| Crystal | System | Method | Remark | Result |
|---|---|---|---|---|
| clean Al(111) surface | Al atom (bonded to O and 2 C) of intact adsorbed AlMe2(OiPr), areal coverage of 0.91 per square nanometer | RPBE ΔSCF on r2SCAN+rVV10 geometries | its lab check passed, but had no case like this | core-level Al 2p3/2 binding energy (from the Fermi level, calibrated to one measured line) 72.96 eV; core-level Al 2p3/2 binding-energy shift (relative to the substrate's own line) 0.31 eV |
| clean α-Al2O3(0001) | surface Al atom (bonded to 3 O, and to C of the adsorbate; 0.4 Å above the adsorbate-free surface's top heavy atom) beside intact adsorbed AlMeCl2, areal coverage of 0.73 per square nanometer | r2SCAN ΔSCF on r2SCAN+rVV10 geometries | its lab check passed, but had no case like this; its calibration, in a metal, may not carry over | core-level Al 2p3/2 binding energy (from the vacuum level of the adsorbate-free surface, calibrated to one measured line) 79.06 eV |
| AlN(0001) surface with three F atoms per four surface Al atoms | surface Al atom (bonded to 3 N, and to Cl of the adsorbate; 1.7 Å below the adsorbate-free surface's top heavy atom) beside intact adsorbed HCl, areal coverage of 1.00 per square nanometer | HSE06 ΔSCF on r2SCAN+rVV10 geometries | its lab check passed, but had no case like this; the slab has an unscreened polarization field; the slab's own field lowers the top's lines by roughly 0.55 eV against the substrate's; its calibration, in a metal, may not carry over; at best metastable, as a reacted form is lower; a bond of the surface opens | core-level Al 2p3/2 binding energy (from the vacuum level of the adsorbate-free surface, calibrated to one measured line) 80.51 eV |